LDA gives V$_5$Ge (Cmmm) a shear elastic modulus of 67 GPa and a Young modulus of 183 GPa.

r²SCAN+rVV10 gives Zr2CoP (P21/m) an E$_f$ of -0.97 eV atom⁻¹.

the study of adsorption in HSE06+D4 (starting from r²SCAN's structures) predicts that the (010) surface of Ca2Nb2O7 (P21/c) has a H$_2$O adsorption energy (HSE06+D4) of -1.09 eV.

r²SCAN predicts that Zr5Ge4 (P41212) has a shear elastic modulus of 78 GPa and a Young modulus of 196 GPa.